MS0 gives Heusler InNi2U a volume of 16 Å³/atom. r²SCAN predicts that dibarium ferrite (Ba2Fe2O5) (P4/mmm) (++−− spin pattern) has a net spin moment of 0.0 μ_B/atom.